Computed values

When AlSCl (space group P3m1) (+1.5% uniaxial strain along [1-100]) is calculated with r2SCAN+D3(BJ), the strain energy per atom is 1.380 meV/atom and the uniaxial stress (tension positive) is 1.272 GPa.
When Ag2CdGeSeTe3 (space group No. 8) ([100] axis strained uniaxially by +2%) is calculated with MACE-MPA-0 (machine-learned potential), the strain energy per atom is 1.203 meV/atom and the uniaxial stress (tension positive) is 0.607 GPa.
We ran r2SCAN+D3(BJ) on MoSSe (space group No. 8) ((100)-plane biaxial strain: +0.75%) and found that its strain energy per atom is 1.688 meV/atom and its mean biaxial stress (tension positive) is 1.860 GPa.
We ran CHGNet 0.3.0 (machine-learned potential) on MgB2C2 (space group Pnnm) (+3.6% shear strain between [010] and [001]) and found that its strain energy per atom is 1.260 meV/atom and its τ_shear is 1.270 GPa.
When GaB2N2P (space group No. 119) ((110)-plane biaxial strain: -0.5%) is calculated with SevenNet-0 (machine-learned potential) (remark: doubtful: it relaxed to a cell whose proportions differ from the given one's by over 8%), the strain energy per atom is 0.331 meV/atom and the mean biaxial stress (tension positive) is -1.095 GPa.
When K3Sc3Se2STe3 (space group No. 8) ([100] axis strained uniaxially by -0.8%) is calculated with PET-OMat-S (machine-learned potential), the strain energy per atom is 0.341 meV/atom and the uniaxial stress (tension positive) is -0.462 GPa.
We ran r²SCAN on B4N2PAs (space group No. 160) ([0001] axis strained uniaxially by -1.5%) and found that its strain energy per atom is 3.826 meV/atom and its uniaxial stress (tension positive) is -8.915 GPa.
When Hg4ZnSe2Te3 (space group No. 160) ((11-20)-plane biaxial strain: -1%) is calculated with GAM, the strain energy per atom is 1.199 meV/atom and the mean biaxial stress (tension positive) is -0.506 GPa.
When CdZnSeTe (space group No. 156) ((0001)-plane biaxial strain: -1.5%) is calculated with DFT-LDA, the strain energy per atom is 3.570 meV/atom and the mean biaxial stress (tension positive) is -1.389 GPa.
When Ga2AlN2P (space group No. 44) ((100)-plane biaxial strain: +0.5%) is calculated with GGA-PBEsol, the strain energy per atom is 0.643 meV/atom and the mean biaxial stress (tension positive) is 1.534 GPa.
We ran r²SCAN on L21 TiFe2Sn ([001]–[110] shear strain: +5.4%) and found that its strain energy per atom is 15.94 meV/atom and its τ_shear is 7.040 GPa.
We ran PET-OMAD-S (machine-learned potential) on RbTlIn2Cl4 (space group No. 10) ((010)-plane biaxial strain: +2.4%) and found that its strain energy per atom is 2.932 meV/atom and its mean biaxial stress (tension positive) is 0.599 GPa.
When SrLu2S2H4 (space group No. 139) ([100] axis strained uniaxially by +1%) is calculated with r²SCAN, the strain energy per atom is 0.660 meV/atom and the uniaxial stress (tension positive) is 1.440 GPa.
We ran r²SCAN on GaAl2As3 (space group No. 119) ((110)-plane biaxial strain: +2.4%) and found that its strain energy per atom is 9.452 meV/atom and its mean biaxial stress (tension positive) is 2.695 GPa.
We ran WC on ZnAlAsS (space group No. 160) ((0001)-plane biaxial strain: -2.4%) and found that its strain energy per atom is 11.71 meV/atom and its mean biaxial stress (tension positive) is -3.743 GPa.
When HfPtS4 (space group No. 164) ((0001)-plane biaxial strain: +2%) is calculated with SevenNet-0+D3(BJ) (machine-learned potential), the strain energy per atom is 7.169 meV/atom and the mean biaxial stress (tension positive) is 2.928 GPa.
When α-AgGaO2 (space group R-3m) (-3% uniaxial strain along [0001]) is calculated with r2SCAN+D4, the strain energy per atom is 15.48 meV/atom and the uniaxial stress (tension positive) is -13.56 GPa.
We ran DFT-LDA on beta-arsenic telluride ((0001)-plane biaxial strain: +0.8%) and found that its strain energy per atom is 0.903 meV/atom and its mean biaxial stress (tension positive) is 0.694 GPa.
When HfPt3S8 (space group P-3m1) (+3% biaxial strain in the (0001) plane) is calculated with rVV10, the strain energy per atom is 20.46 meV/atom and the mean biaxial stress (tension positive) is 5.348 GPa.
We ran rigid-ion Morse (force field) on NiZrO3 (space group No. 148) (+1.5% biaxial strain parallel to (10-10), zero out-of-plane strain) and found that its strain energy per atom is 5.634 meV/atom and its mean biaxial stress (tension positive) is 4.904 GPa.
We ran r2SCAN+D3(BJ) on laitakarite (Bi4Se3) ((0001)-plane biaxial strain: +1%) and found that its strain energy per atom is 1.380 meV/atom and its mean biaxial stress (tension positive) is 0.714 GPa.
We ran vdW-DF3-opt2 on HfSnO4 (space group No. 119) (+1.6% biaxial strain parallel to (110), zero out-of-plane strain) and found that its strain energy per atom is 7.491 meV/atom and its mean biaxial stress (tension positive) is 5.297 GPa.
We ran GGA-PBEsol on MgHg6Se5Te2 (space group No. 160) ((0001)-plane biaxial strain: -2.4%) and found that its strain energy per atom is 8.751 meV/atom and its mean biaxial stress (tension positive) is -1.946 GPa.
We ran PET-OMat-S (machine-learned potential) on wurtzite indium antimonide ([0001] axis strained uniaxially by +1.5%) and found that its strain energy per atom is 1.752 meV/atom and its uniaxial stress (tension positive) is 1.005 GPa.